Simulation summary

Cu2InGaSe2S2 in Fmm2 (-0.75% uniaxial strain along [010]) was studied in r2SCAN meta-GGA, where its atomic volume equals 21 A^3/atom.